Simulation summary

Formula  Space group  System  Theory  Remark  E_f [eV/atom]  lab value
Nb2WMoS8  Pmm2  -  r2SCAN+D3(BJ)  -  -1.14  -
Ge4SnSiN8  R3m  -  PBEsol  -  -0.14  -
SnBi2SeS2  Immm  -  SCAN  doubtful: it includes the strain energy of another functional's geometry  -0.13  -
La3Rh3SnSb2  Amm2  -  r²SCAN  doubtful: it includes the strain energy of another functional's geometry  -1.04  -
GaAlAsSb  R3m  -  PET-OMat-S (machine-learned potential)  -  -0.26  -
monoclinic MoTe2  -  isolated sheet, thickness 1 layer  r2SCAN+D3(BJ)  -  -0.19  -
ZrSnS4  C2/m  -  PET-MAD-S 1.6 (machine-learned potential)  doubtful: it includes the strain energy of another functional's geometry  -1.13  -
ε-Ag3Sn  -  -  PET-MAD-S 1.6 (machine-learned potential)  -  0.03  formation enthalpy = -16.8 kJ/mol (298 K)